DFT results

- clean (110) surface of molybdenum, surface Mo atom (bonded to 10 Mo, and to 2 O of the adsorbate; 0.2 Å above the adsorbate-free surface's top heavy atom) beside intact adsorbed Ru(acac)3, at a coverage of 0.65/nm²: RPBE ΔSCF on r2SCAN+rVV10 geometries (remark: its lab check passed, but had no case like this; partly dissociated, with a bond stretched by over 18%; at best metastable, as a reacted form is lower) E_B(Mo 3d5/2) (E_F = 0, calibrated to one experimental line) 227.98 eV, Mo 3d5/2 relative binding energy (substrate line set to zero) 0.08 eV